First-principles data

Boltzmann equation in r2SCAN+U, with Mn's mass set to 24.3 run on MnMg₃O₄ (R3̄m, #166), temperature: 300, mass of: Mn, mass: 24.3 (remark: without scattering by spins) finished: lattice thermal conductivity along the b axis at 300 K (BTE, r2SCAN+U) with the atomic mass of one element modified = 29.44 W/(m K), c-axis lattice thermal conductivity at 300 K from the Boltzmann transport equation in r2SCAN+U with the atomic mass of one element modified = 27.27 W/(m K)
Boltzmann equation in r2SCAN+U, with Cs's mass set to 39 run on NiCsO₂ (P1̄, #2), temperature: 300, mass of: Cs, mass: 39.0 (remark: without scattering by spins) finished: lattice thermal conductivity along the b axis at 300 K (BTE, r2SCAN+U) with the atomic mass of one element modified = 1.53 W/(m K), c-axis lattice thermal conductivity at 300 K from the Boltzmann transport equation in r2SCAN+U with the atomic mass of one element modified = 7.06 W/(m K)
Boltzmann equation in r2SCAN+U, with Pd's mass set to 144 run on NiPdB₂O₆ (R3̄, #148), temperature: 300, mass of: Pd, mass: 144.0 (remark: without scattering by spins) finished: lattice thermal conductivity along the b axis at 300 K (BTE, r2SCAN+U) with the atomic mass of one element modified = 32.70 W/(m K), c-axis lattice thermal conductivity at 300 K from the Boltzmann transport equation in r2SCAN+U with the atomic mass of one element modified = 20.10 W/(m K)
Boltzmann equation in r2SCAN+U, with Al's mass set to 96 run on MoAlO₃ (R3c, #161), temperature: 300, mass of: Al, mass: 96.0 (remark: without scattering by spins) finished: lattice thermal conductivity along the b axis at 300 K (BTE, r2SCAN+U) with the atomic mass of one element modified = 11.25 W/(m K), c-axis lattice thermal conductivity at 300 K from the Boltzmann transport equation in r2SCAN+U with the atomic mass of one element modified = 12.91 W/(m K)